Simulation summary

crystal & space group & theory & energy of formation [eV per atom] \\
\hline
orthorhombic SbTeBr & Pnma & r²SCAN+rVV10 & -0.4 \\
hexagonal K$_2$Pt$_3$Pb & P6$_3$/mmc & r2SCAN & -0.2 \\
Li2FeF4 & C2 & r²SCAN+U & -2.8 \\
Si(NH3)H4 & Cm & r²SCAN+rVV10 & -0.1 \\
rhombohedral Ni$_2$(BO$_3$)(NO$_3$) & R32 & r²SCAN+U & -1.3 \\
monoclinic Rb$_3$(OH)$_3$·2H$_2$O & Cm & r²SCAN+rVV10 & -1.3 \\
monoclinic La$_4$C$_2$Cl$_5$ & P2/m & r²SCAN+rVV10 & -2.0 \\
monoclinic IOF$_3$ & Cm & r²SCAN+rVV10 & -1.3 \\
tetragonal Mn$_9$Be$_4$Ga$_3$ & P4/mmm & r2SCAN & -0.1 \\
tetragonal LiBaIn$_2$Cl$_5$ & P$\bar{4}$2m & r²SCANh & -1.8 \\
TaGeAs & I4mm & r2SCAN & -0.2 \\
trigonal RbNaCrO$_4$ & P$\bar{3}$ & r2SCAN & -2.1 \\
orthorhombic CsMn$_2$F$_6$ & Pmmm & r²SCAN+U & -2.9 \\
tetragonal PbAlF$_5$ & P4/nmm & r²SCAN+rVV10 & -3.2 \\
BaZnSi & P-6m2 & r2SCAN & -0.5 \\
orthorhombic ordered Ba$_{0.5}$Sr$_{0.5}$ZrO$_3$ & Pmc2$_1$ & r2SCAN & -3.6 \\